DFT (r2SCAN) run on triclinic Hf3ZrO8 [P-1], at 300 K finished: frequency below which heat is carried (50%) = 70 cm-1, frequency below which heat is carried (90%) = 248 cm-1
r2SCAN+U run on rhombohedral YCr(BO3)2 [R-3], at 600 K finished: lattice thermal conductivity = 6.0 W/(m K), isotopically pure lattice thermal conductivity = 6.1 W/(m K), lattice thermal conductivity in 100 nm grains = 4.5 W/(m K), lattice thermal diffusivity = 1.7 mm²/s, isochoric heat capacity = 3.43 MJ/(m³ K), heat capacity weighted anharmonic linewidth percent of frequency = 2.4